Compound  Symmetry  System  Method  Remark  Formation energy [eV/atom]  measured
HfZr2TiO8  C222  -  r2SCAN+rVV10  doubtful: it includes the strain energy of another functional's geometry  -3.71  -
Si<sub>5</sub>Ge<sub>4</sub>Sn  R3m  -  LDA  -  0.06  -
HfTaZr<sub>6</sub>Si<sub>8</sub>  Pm  -  MACE-MPA-0 (machine-learned potential)  -  -0.87  -
TiAlN<sub>2</sub>  P3m1  -  PET-OMat-S (machine-learned potential)  -  -1.31  -
γ′-AlNi3  Pm-3m  -  PBEsol  -  -0.43  formation enthalpy -37.6 kcal/mol (Cu3Au type)
FeCo3Ni4B4  Amm2  -  vdW-DF-cx  doubtful: it includes the strain energy of another functional's geometry  -0.33  -
Bi<sub>4</sub>Te<sub>3</sub>S<sub>3</sub>  -  2D sheet  PET-MAD-S 1.6+D3(BJ) (machine-learned potential)  -  -0.30  -
KHS  P2<sub>1</sub>/m  -  r2SCAN  doubtful: it includes the strain energy of another functional's geometry  -0.91  KHS (R-3m): formation enthalpy -63.2 kcal/mol (298 K)
MoPI  P6<sub>3</sub>mc  -  PET-OMat-S (machine-learned potential)  doubtful: it includes the strain energy of another functional's geometry  0.01  -
Mn<sub>3</sub>Ir  P6<sub>3</sub>/mmc  -  LDA  doubtful: it includes the strain energy of another functional's geometry  -0.20  -
HgZn<sub>4</sub>Se<sub>4</sub>Te  Imm2  -  AM05  doubtful: it includes the strain energy of another functional's geometry  -0.43  -
CuGaI<sub>4</sub>  C2/m  2D sheet, 1L  LDA  -  -0.64  -